DFT results

With r2SCAN meta-GGA, we obtain for an In atom (bonded to 6 O at 2.08 to 2.31 Å) in amorphous phase of In-Ga-Zn-O with 3:1:1 cation stoichiometry (non-defective cell, melt-quench realization 4) (remark: such values missed their lab check, which had only other elements; a learned potential made the glass) a ¹¹⁵In quadrupolar coupling constant C_Q of 200 MHz and an EFG tensor asymmetry of 0.32. With rev-vdW-DF2, we obtain for RuCpEt(CO)2 adsorbed on bare W(110) (molecularly adsorbed at 0.88 per nm²) (remark: the same calculation in r2SCAN+rVV10 missed its lab check) an E_ads (negative for stable adsorption) of -3.96 eV. Calculations on the reaction MoOI* → MoI* + O* on Mo(321) with r²SCAN+rVV10//rev-vdW-DF2 (remark: the same calculation in rev-vdW-DF2 missed its lab check) yield an ETS − EIS, with the adsorbed reactant as initial state of 0.70 eV. With rev-vdW-DF2, we obtain for I atom transfer from adsorbed SiCl2I to the Si-terminated (112) surface of tetragonal MoSi2, leaving SiCl2* (remark: this method missed its lab check) an ETS − EIS, with the adsorbed reactant as initial state of 0.12 eV.